DFT results

According to r2SCAN, dichromium boride (No. 62) has an average Cr Bader charge of 0.61 e and an average B Bader charge of -1.21 e. According to r2SCAN, BaFeAsO (No. 129) has an average Ba Bader charge of 1.47 e, an average Fe Bader charge of 0.62 e, an average As Bader charge of -0.88 e and an average O Bader charge of -1.21 e. According to r2SCAN, Ca$_{2}$LaNi$_{4}$Al$_{2}$ (No. 12) has an average Ca Bader charge of 1.29 e, an average La Bader charge of 1.37 e, an average Ni Bader charge of -1.49 e and an average Al Bader charge of 1.02 e. According to r2SCAN, Ti$_{4}$CuGa (No. 65) has an average Cu Bader charge of -1.12 e and an average Ga Bader charge of -1.32 e. At the r2SCAN level, scandium monogermanide (No. 141) shows an average Sc Bader charge of 1.47 e and an average Ge Bader charge of -1.47 e. At the r2SCAN+rVV10 level, Mn$_{3}$PtTe$_{8}$ (No. 166) shows an average Mn Bader charge of 0.85 e, an average Pt Bader charge of -0.38 e and an average Te Bader charge of -0.27 e. At the r2SCAN level, RbBF4 (Pnma) shows an average Rb Bader charge of 0.94 e, an average B Bader charge of 2.52 e and an average F Bader charge of -0.86 e. At the r2SCAN+rVV10 level, C$_{24}$H$_{12}$B$_{2}$N$_{4}$S$_{4}$ (No. 2) shows an average C Bader charge of 0.15 e, an average H Bader charge of 0.09 e, an average B Bader charge of 1.15 e, an average N Bader charge of -1.23 e and an average S Bader charge of -0.50 e. According to r2SCAN, Fe$_{2}$RhAl$_{3}$ (No. 123) has an average Fe Bader charge of -1.38 e, an average Rh Bader charge of -2.24 e and an average Al Bader charge of 1.67 e. According to r2SCAN, Ca$_{3}$BiO$_{6}$ (No. 148) has an average Ca Bader charge of 1.60 e, an average Bi Bader charge of 2.59 e and an average O Bader charge of -1.23 e. At the r2SCAN level, LaCo2Al5 (Immm) shows an average La Bader charge of 1.44 e, an average Co Bader charge of -3.80 e and an average Al Bader charge of 1.23 e. At the r2SCAN+rVV10 level, CaP$_{15}$ (No. 2) shows an average Ca Bader charge of 1.49 e and an average P Bader charge of -0.10 e. According to r2SCAN, ordered Mg$_{0.8}$Zn$_{0.2}$Pd$_{3}$ (No. 123) has an average Mg Bader charge of 1.62 e, an average Pd Bader charge of -0.47 e and an average Zn Bader charge of 0.58 e. At the r2SCAN level, Mg$_{4}$NiRh$_{3}$ (No. 166) shows an average Mg Bader charge of 1.58 e, an average Ni Bader charge of -1.07 e and an average Rh Bader charge of -1.75 e. At the r2SCAN level, RuGe2 (C2/m) shows an average Ru Bader charge of -0.46 e and an average Ge Bader charge of 0.23 e. At the r2SCAN level, TlBaIO$_{6}$ (No. 163) shows an average Tl Bader charge of 1.68 e, an average Ba Bader charge of 1.72 e, an average I Bader charge of 3.60 e and an average O Bader charge of -1.17 e. According to r2SCAN, RbNa$_{2}$AgO$_{2}$ (No. 58) has an average Rb Bader charge of 0.77 e, an average Na Bader charge of 0.85 e, an average Ag Bader charge of 0.21 e and an average O Bader charge of -1.34 e. According to r2SCAN+rVV10, PbIn$_{2}$I$_{6}$ (No. 146) has an average Pb Bader charge of 1.03 e, an average In Bader charge of 0.94 e and an average I Bader charge of -0.48 e. At the r2SCAN level, Gd$_{5}$O$_{4}$(TeO$_{3}$)$_{2}$Cl$_{3}$ (No. 12) shows an average Gd Bader charge of 2.18 e, an average Te Bader charge of 2.37 e, an average Cl Bader charge of -0.77 e and an average O Bader charge of -1.33 e. At the r2SCAN level, WCoRu (No. 46) shows an average W Bader charge of 0.78 e, an average Co Bader charge of -0.41 e and an average Ru Bader charge of -0.37 e. At the r2SCAN level, Ba2PdO3 (Immm) shows an average Ba Bader charge of 1.51 e, an average Pd Bader charge of 0.72 e and an average O Bader charge of -1.25 e. At the r2SCAN level, Rh$_{2}$PtCu (No. 119) shows an average Rh Bader charge of 0.04 e, an average Pt Bader charge of -0.41 e and an average Cu Bader charge of 0.32 e. At the r2SCAN+rVV10 level, CaBi$_{5}$ (No. 65) shows an average Ca Bader charge of 1.36 e and an average Bi Bader charge of -0.27 e. According to r2SCAN+rVV10, AlI3Cl4 (Pmn21) has an average Al Bader charge of 2.45 e, an average I Bader charge of 0.23 e and an average Cl Bader charge of -0.78 e.